Simulation summary

[PET-OMat-S (machine-learned potential)] N7Ru3Ti2Zr2 (#160): formation enthalpy = -0.8 eV per atom